{"compound": "ruthenium at a Σ13 (510)[001] symmetrical tilt grain boundary in body-centered cubic molybdenum", "system": "1.32 solute atoms per nm²", "method": "r2SCAN", "remark": "this method missed its lab check", "most negative segregation energy among the sites, from the most stable site in bulk Mo (negative = attractive) [eV]": -0.91}